Computed values

| Formula | Space group | Case | Theory | Calculated bandgap [eV] |
|---|---|---|---|---|
| potassium cobalt manganese arsenide KCoMnAs₂ | I4̄m2, tetragonal | (100) face, 5.7 Å film | DFT-PBEsol | 0.0 |